Computed values

- SbSAt (P2_1/m, #11): LDA average electron effective mass 0.19 mₑ
- Pt2YCa (Amm2, #38): LDA (remark: doubtful: it includes the strain energy of another functional's geometry) formation energy -1.0 eV per atom
- PtAl (Pmma, #51): TM (remark: doubtful: it includes the strain energy of another functional's geometry) formation energy -0.9 eV per atom; vs observed: PtAl (P213): formation enthalpy = -47.95 kcal/mol (298 K)
- Zr2Mo3Al (R-3m): r²SCAN density of states within about 0.2 eV of the Fermi energy 0.873 states/eV per atom, free-carrier plasma energy averaged over all directions 5.070 eV, bare in-plane plasma frequency ωp,ab 5.541 eV, c-axis Drude plasma frequency 3.966 eV, ab-plane ρ × λ 7.895 10⁻¹⁶ Ω m², ρλ along the c-axis 14.88 10⁻¹⁶ Ω m²
- Sr4CdPbP2As2 (Pm): r²SCAN (remark: doubtful) average electron effective mass 0.89 mₑ
- ordered Sn0.25Si0.75 (Pmma, #51), -3% uniaxial strain along [001], other dimensions held: HSE06 calculated band gap 0.0 eV
- Mg5CaP4 (P-3m1, #164): r²SCAN formation energy -1.0 eV per atom
- NbTiSe4 (P2/m, #10), +2% biaxial strain in the (001) plane: r²SCAN+D3(BJ) distance from titanium to the furthest atom in its first coordination sphere 2.580 Å, ε⊥ (normal to the (001) plane) -1.054 %
- Ca2BiSb2 (Immm): HISS calculated band gap 0.0 eV
- AlCoMn2 (F-43m, #216): r²SCAN+rVV10 (remark: doubtful: the run may have ended in a false, metastable or unconverged electronic or spin state) max. atomic spin moment ms 3.658 μ_B
- Al2In2NP3 (Pmm2, #25), -3% uniaxial strain along [010]: HSE06 atomic volume 20 Å³/atom
- ordered Ta0.5Nb0.5 (P2_1/m, #11): HSEsol atomic volume 18 Å³/atom